DFT results

Within r2SCAN, La2SiO4Te in Pbcm is found to have a principal component of the electric field gradient at the silicon site of 2.29 ×10²¹ V/m², a η of the EFG at Si of 0.11, a principal component of the electric field gradient at the tellurium site of 5.05 ×10²¹ V/m² and a η of the EFG at Te of 0.09.

C15H12ClN5O in P2_1 was studied in r²SCAN+rVV10, where its principal component of the electric field gradient at the oxygen site equals -14.8 ×10²¹ V/m², its η of the EFG at O equals 0.28, its magnitude of the O quadrupole coupling constant equals 9.16 MHz, its highest nuclear quadrupole resonance frequency of oxygen equals 2.71 MHz, its principal component of the electric field gradient at the chlorine site equals 34.8 ×10²¹ V/m² and its η of the EFG at Cl equals 0.14.